At the r2SCAN+rVV10 level, Fm-3m LuN(100) on R-3c LaAlO3(01-12) shows a shortest film–substrate distance of 2.16 angstrom.

At the r2SCAN+rVV10 level, the As (01-12)/ML WSi2N4 junction shows an unrelaxed work of adhesion of 0.320 J m-2, a vertical distance between the monolayer and the surface of 3.384 angstrom, a work function Φ of the contact of 4.446 eV and a vacuum level shift on adding the 2D layer of -0.191 eV.

According to r2SCAN+rVV10 with HSE06 band edges, P-4m2 AlGaAs2(112) [zincblende (110)] on P31c Si3N4(10-10) has a VBO (AlGaAs2 − Si3N4) of 2.86 eV and a CBO (AlGaAs2 − Si3N4) of -1.53 eV.

At the r2SCAN+rVV10 level, K2PdCl4 (100) with an Y2BiO2 (101) overlayer shows a shortest film–substrate distance of 2.69 angstrom and an interfacial dipole shift of -0.68 eV.

According to r2SCAN+rVV10, GaTe (20-1) with a NiSi (011) overlayer (remark: this method failed a lab check: work of separation) has a separation work of 0.45 J m-2.

At the r2SCAN+rVV10 level, SrSiO3 (10-1) with a hexagonal CdS (11-20) overlayer shows a separation work of 0.61 J m-2, a shortest film–substrate distance of 2.20 angstrom and an interfacial dipole shift of 0.83 eV.

At the r2SCAN+rVV10 with HSE06 band edges level, the Cu (111)/ML WSSe (Se side down) junction (remark: this method failed a lab check: a barrier's change between two contacts, against spectra) shows a Schottky barrier Φ_n of 0.763 eV and a Schottky barrier Φ_p of 1.167 eV.

According to r2SCAN+rVV10, a GaAs (110)/AlInP2 (100) [zincblende (110)] junction (remark: not checked against measurements) has a VBO (GaAs − AlInP2) of 0.61 eV and a CBO (GaAs − AlInP2) of -0.27 eV. In the lab, the interface of GaAs with In0.5Al0.5P shows a valence band offset of 0.62 eV (GaAs's edge is the higher) and a conduction band offset of 0.31 eV (In0.5Al0.5P's edge is the higher).

According to r2SCAN+rVV10, Cu (001) bonded to NbN (001) has an ideal work of separation (W_sep) of 2.16 J m-2, an adhesion energy W_ad (capped at twice the metal's surface energy) of 2.16 J m-2, a wetting angle of 86 degrees and an interface distance d_int of 2.33 angstrom.

At the a dielectric-dependent hybrid + SOC level, KNbO3/KTa0.75Nb0.25O3 on KNbO3(001) shows a VBO (KNbO3 − KTa0.75Nb0.25O3) of 0.155 eV, a theoretical E_g(KNbO3) of 2.889 eV and a theoretical E_g(KTa0.75Nb0.25O3) of 3.441 eV.

According to r2SCAN+rVV10 with HSE06 band edges, monolayer HfS2 on Ti(10-10) (remark: the sheet didn't stay whole; this method failed a lab check: a barrier's change between two contacts, against spectra) has a Schottky barrier Φ_n of 0.584 eV and a Schottky barrier Φ_p of 1.469 eV.

According to r2SCAN+rVV10, Os(0001) on WB(112) (α-MoB structure) has an ideal work of separation (W_sep) of 5.18 J m-2, an adhesion energy W_ad (capped at twice the metal's surface energy) of 5.18 J m-2, a wetting angle of 65 degrees and an interface distance d_int of 1.70 angstrom.

According to HSE06 hybrid DFT, a CuInS2 (110)/GaP (110) junction has a VBO (CuInS2 − GaP) of -0.04 eV.

According to r2SCAN+rVV10, Ag (111) bonded to MgWO4 (010) has an interface distance d_int of 2.60 angstrom.

According to r2SCAN+rVV10, SiO2 (101) [P41212] with a Cu6Sn5 (110) overlayer has a shortest film–substrate distance of 2.00 angstrom and an interfacial dipole shift of -3.00 eV.

According to r2SCAN+rVV10, SiO2 (001) [P41212] with a ZrSi2 (010) overlayer has a shortest film–substrate distance of 1.99 angstrom.

According to r2SCAN+rVV10, Cu (110) with a MgF2 (100) overlayer (remark: this method missed its lab check) has an ion-clamped dielectric constant of the film perpendicular to its plane of 1.96.

At the r2SCAN+rVV10 level, Fm-3m MgO(100) on Pm-3m RuAl(100) (remark: this method missed its lab check) shows an ion-clamped dielectric constant of the film perpendicular to its plane of 3.02.

At the r2SCAN meta-GGA level, the TaNi3/c-BN (001) metal-semiconductor junction shows a specific interface energy γ_i of 3.94 J m-2.

According to r2SCAN with HSE06 band edges, NbRh3 on ZnO(10-10) (remark: this method failed its lab check) has a Schottky barrier Φ_n of 0.04 eV and a Schottky barrier Φ_p of 2.46 eV.

At the r2SCAN+rVV10 with HSE06 band edges level, an YGe (111) contact to InSe (0001) [P63/mmc] (remark: this method failed a lab check: a barrier's change between two metals on one substrate) shows a Schottky barrier Φ_n of -0.31 eV and a Schottky barrier Φ_p of 1.43 eV.

According to r2SCAN+rVV10, BaO2 (001) with a PrMg2 (100) overlayer (remark: this method failed a lab check: work of separation) has a separation work of 5.38 J m-2.

According to r2SCAN+rVV10 with HSE06 band edges, a NiGe (101) contact to InS (100) (remark: this method failed a lab check: a barrier's change between two metals on one substrate) has a Schottky barrier Φ_n of 0.39 eV and a Schottky barrier Φ_p of 1.49 eV.

At the r2SCAN+rVV10 level, AlAsO4 (01-12) with a HgIn (01-12) overlayer shows a shortest film–substrate distance of 2.17 angstrom and an interfacial dipole shift of -2.10 eV.